First-principles data

crystal; space group; theory; transverse speed of sound in a polycrystal [km/s]; elastic Debye temperature [K]
Fe3Co2Pt; P4/mmm; GGA-PBE; 2.767; 399.2